transition-state theory on rev-vdW-DF2//r2SCAN+rVV10 gives the reaction SiH3CH3(g) → SiH2CH3* + H* (dissociative adsorption) at the two atoms of one dimer (bare Si and bare Si) on clean Si(001)-2×1, with one Sb atom in the nearest like top site that isn't bonded to the site (2.36 nm² cell) (remark: r2SCAN+rVV10 missed its lab check on barriers) a log10(rate/s⁻¹) per free site from the gas at 1 Torr, 400 °C of 2.3, a log10(rate/s⁻¹) per free site from the gas at 1 Torr, 600 °C of 2.2, a log10(rate/s⁻¹) per free site from the gas at 1 Torr, 800 °C of 2.2, a log10(rate/s⁻¹) per free site from the gas at 1 Torr, 1000 °C of 2.2, a log10(k/s⁻¹) from the adsorbed state at 400 °C of 9.6 and a log10(k/s⁻¹) from the adsorbed state at 600 °C of 10.1.

transition-state theory on r2SCAN+rVV10 predicts that the reaction PH3(g) → PH2* + H* (dissociative adsorption) at the two atoms of the upper terrace's last dimer (bare Si and bare Si) on clean Si(001)-2×1 with rebonded SB steps (4.73 nm² cell) (remark: this method missed its lab check on barriers; a bare dimer is flat rather than buckled in some state; the steps were kept buckled, though a level form with spins is lower in some methods) has a log10(rate/s⁻¹) per free site from the gas at 1 Torr, 600 °C of 4.5, a log10(rate/s⁻¹) per free site from the gas at 1 Torr, 800 °C of 4.2, a log10(rate/s⁻¹) per free site from the gas at 1 Torr, 1000 °C of 4.0, a log10(k/s⁻¹) from the adsorbed state at 400 °C of 6.5, a log10(k/s⁻¹) from the adsorbed state at 600 °C of 7.8 and a log10(k/s⁻¹) from the adsorbed state at 800 °C of 8.7.

transition-state theory on RPBE//r2SCAN+rVV10 predicts that the reaction SiHCl(g) + H* → SiH2Cl* (insertion in a surface bond) at a surface Ge atom next to Ge on Si(001)-(2×1)-H surface (lateral cell area of 2.36 nm²) (remark: not checked against measurements; a lower path may exist) has a log10(rate/s⁻¹) per free site from the gas at 1 Torr, 400 °C of 2.4, a log10(rate/s⁻¹) per free site from the gas at 1 Torr, 600 °C of 2.4, a log10(rate/s⁻¹) per free site from the gas at 1 Torr, 800 °C of 2.5 and a log10(rate/s⁻¹) per free site from the gas at 1 Torr, 1000 °C of 2.5.

transition-state theory on HSE06-D3(BJ)//r2SCAN+rVV10 with a ωB97M-V cluster correction predicts that the etch step (*Ge)GeF3 + HF(g) → *GeH + GeF4(g) (HF breaking the last Ge-Ge back bond; once the site has reacted with 2 HF) on H-covered Ge(111) with one adatom bound to each topmost Ge (1.25 nm² slab model) (remark: r2SCAN+rVV10 missed its lab check on barriers; a barrierless path may exist; other bonds change too) has a log10(r/s⁻¹) for barrier crossing per vacant site from the gas at 1 Torr and 25 °C of -29.4, a log10(r/s⁻¹) for barrier crossing per vacant site from the gas at 1 Torr and 250 °C of -15.6, a log10(r/s⁻¹) for barrier crossing per vacant site from the gas at 1 Torr and 600 °C of -8.2, a log10(k/s⁻¹) for barrier crossing from the adsorbed state at 25 °C of -25.6, a log10(k/s⁻¹) for barrier crossing from the adsorbed state at 250 °C of -9.6 and a log10(k/s⁻¹) for barrier crossing from the adsorbed state at 600 °C of -1.0.

transition-state theory on HSE06-D3(BJ)//r2SCAN+rVV10 predicts that the reaction Ga(CH3)3(g) + NH2* → NH(Ga(CH3)2)* + CH4(g) (exchange with a surface group; the two bonds swap partners) at a surface Al atom on (0001) surface of AlN, hydrogen-terminated away from the reaction site (θ_H = 0.75 ML, neighbouring Al site occupied by H, cell area 1.00 nm²) (remark: not checked against measurements; a lower path may exist; the surface rearranged as it relaxed) has a log10(rate/s⁻¹) per free site from the gas at 1 Torr, 1100 °C of -2.7, a log10(rate/s⁻¹) per free site from the gas at 1 Torr, 1350 °C of -2.1, a log10(rate/s⁻¹) per free site from the gas at 1 Torr, 1600 °C of -1.7, a log10(k/s⁻¹) from the adsorbed state at 1100 °C of 7.0, a log10(k/s⁻¹) from the adsorbed state at 1350 °C of 7.8 and a log10(k/s⁻¹) from the adsorbed state at 1600 °C of 8.4.

transition-state theory on rev-vdW-DF2//r2SCAN+rVV10 predicts that the etch step (*O)2SiF2 + COF2(g) → (*O)SiF3 + *OCOF (COF2 breaking the Si-O back bond) on amorphous SiO2 with 4.1 F per nm² (at the Si that starts bonded to F at 1.56, F at 1.58, O at 1.60 and O at 1.61 Å, whose 1.61 Å bond breaks, 1.45 nm² cell) (remark: r2SCAN+rVV10 missed its lab check on barriers; one patch of a glass that a learned potential made; one site of one small amorphous model; the surface is metastable, as it has a lower form) has a log10(r/s⁻¹) for barrier crossing per vacant site from the gas at 1 Torr and 25 °C of -23.0, a log10(r/s⁻¹) for barrier crossing per vacant site from the gas at 1 Torr and 250 °C of -12.8, a log10(r/s⁻¹) for barrier crossing per vacant site from the gas at 1 Torr and 600 °C of -7.2, a log10(k/s⁻¹) for barrier crossing from the adsorbed state at 25 °C of -16.9, a log10(k/s⁻¹) for barrier crossing from the adsorbed state at 250 °C of -5.1 and a log10(k/s⁻¹) for barrier crossing from the adsorbed state at 600 °C of 1.3.

transition-state theory on ωB97M-V//r2SCAN+rVV10 predicts that the reaction N-H* + GaMe3 → N-GaMe2* + CH4 (first ligand exchange) on NH2/NH-terminated β-Si3N4(0001) (6.0 NH2 nm⁻², 6.0 NH nm⁻²) (lateral cell area of 1.50 nm²) (remark: r2SCAN+rVV10 missed its lab check on barriers) has a log10(rate/s⁻¹) per free site from the gas at 1 Torr, 100 °C of -7.4, a log10(rate/s⁻¹) per free site from the gas at 1 Torr, 200 °C of -6.1, a log10(rate/s⁻¹) per free site from the gas at 1 Torr, 300 °C of -5.1, a log10(rate/s⁻¹) per free site from the gas at 1 Torr, 400 °C of -4.5, a log10(k/s⁻¹) from the adsorbed state at 100 °C of -7.0 and a log10(k/s⁻¹) from the adsorbed state at 200 °C of -2.8.

transition-state theory on RPBE//r2SCAN+rVV10 gives the etch step SF6(g) → 3 F (each on 1 W) + SF3 (near the surface, with no covalent bond to it), where the SF3 is held as a cation (SF6 breaking its S-F bond) on bare WC(0001), ending in W (A = 0.88 nm² per surface cell) (remark: not checked against measurements) a log10(rate/s⁻¹) per free site, from the gas at 1 Torr and 25 °C of -6.2, a log10(rate/s⁻¹) per free site, from the gas at 1 Torr and 250 °C of -2.2 and a log10(rate/s⁻¹) per free site, from the gas at 1 Torr and 600 °C of 0.2.

transition-state theory on HSE06-D3(BJ)//r2SCAN+rVV10 predicts that the reaction O-SiMe3* + NH3 → O-H* + SiMe3(NH2) (inhibitor's displacement; following O-H* + SiMe3(NMe2) → O-SiMe3* + HNMe2; the grafted Si is bonded to one O of the surface) on hydroxyl-terminated α-Al2O3(0001), 15.3 bridging OH per nm² (lateral cell area of 1.37 nm²) (remark: not checked against measurements) has a log10(rate/s⁻¹) per free site from the gas at 1 Torr, 100 °C of -23.5, a log10(rate/s⁻¹) per free site from the gas at 1 Torr, 200 °C of -18.2, a log10(rate/s⁻¹) per free site from the gas at 1 Torr, 300 °C of -14.7, a log10(rate/s⁻¹) per free site from the gas at 1 Torr, 400 °C of -12.2, a log10(k/s⁻¹) from the adsorbed state at 100 °C of -19.1 and a log10(k/s⁻¹) from the adsorbed state at 200 °C of -12.7.

transition-state theory on ωB97M-V//r2SCAN+rVV10 predicts that the reaction AsH3(g) + H* → AsH2* + H2(g) (exchange with a surface group; the molecule's H atom bonds to the surface group's H atom, and the rest of the molecule stays on the surface) at a surface P atom on H-passivated InP(001) with a 2×2 reconstruction (one hydrogen atom per dimer, 1.39 nm² surface cell) (remark: not checked against measurements) has a log10(rate/s⁻¹) per free site from the gas at 1 Torr, 400 °C of -10.7, a log10(rate/s⁻¹) per free site from the gas at 1 Torr, 550 °C of -8.3, a log10(rate/s⁻¹) per free site from the gas at 1 Torr, 700 °C of -6.6, a log10(k/s⁻¹) from the adsorbed state at 400 °C of -4.1, a log10(k/s⁻¹) from the adsorbed state at 550 °C of -1.3 and a log10(k/s⁻¹) from the adsorbed state at 700 °C of 0.7.

transition-state theory on HSE06-D3(BJ)//r2SCAN+rVV10 predicts that the etch step CH3F(g) → CH3 (on 1 O) + F (on 1 Ti) (CH3F breaking its C-F bond) on clean TiO2-terminated (001) surface of tetragonal SrTiO3 (A = 1.21 nm² per surface cell) (remark: not checked against measurements) has a log10(rate/s⁻¹) per free site, from the gas at 1 Torr and 25 °C of -20.5, a log10(rate/s⁻¹) per free site, from the gas at 1 Torr and 250 °C of -10.9, a log10(rate/s⁻¹) per free site, from the gas at 1 Torr and 600 °C of -5.5, a log10(k/s⁻¹) from the adsorbed state at 25 °C of -19.7, a log10(k/s⁻¹) from the adsorbed state at 250 °C of -6.0 and a log10(k/s⁻¹) from the adsorbed state at 600 °C of 1.3.

transition-state theory on HSE06-D3(BJ)//r2SCAN+rVV10 gives the etch step *SnF + HF(g) → *SnF-F + H (on 1 O) (HF splitting its H-F bond) on fluorinated rutile SnO2(110), with 4.7 terminal F and 4.7 bridging F per nm² (1.29 nm² slab model) (remark: not checked against measurements; sensitive to the slab's thickness) a log10(r/s⁻¹) for barrier crossing per vacant site from the gas at 1 Torr and 25 °C of -22.0, a log10(r/s⁻¹) for barrier crossing per vacant site from the gas at 1 Torr and 250 °C of -11.9, a log10(r/s⁻¹) for barrier crossing per vacant site from the gas at 1 Torr and 600 °C of -6.4, a log10(k/s⁻¹) for barrier crossing from the adsorbed state at 25 °C of -17.6, a log10(k/s⁻¹) for barrier crossing from the adsorbed state at 250 °C of -5.1 and a log10(k/s⁻¹) for barrier crossing from the adsorbed state at 600 °C of 1.5.